First-principles data

We ran RPBE-D3(0) on r²SCAN+rVV10 geometries on one Ne atom on free-standing monolayer 1H-MoS2 with O in place of one S of the upper face (remark: r2SCAN+rVV10 missed its lab check on the few such cases measured; bonds of the sheet break open; new bonds form within the sheet; assumes that the spin changes freely; partly strain, at r2SCAN+rVV10's lattice constant) and found that its barrier to pass through the sheet from its physisorption well on the upper side is 8.77 eV.

When one HF molecule on free-standing monolayer h-BN with a ten-atom hole (two fused rings) whose 8 rim atoms each carry one H (the relaxed defect's two sides differ, and one is called the upper) is calculated with HSE06-D3(BJ) on r²SCAN+rVV10 geometries (remark: r2SCAN+rVV10 missed its lab check on the few such cases measured; partly strain, at r2SCAN+rVV10's lattice constant), the barrier to pass through the sheet from its physisorption well on the upper side is 0.053 eV.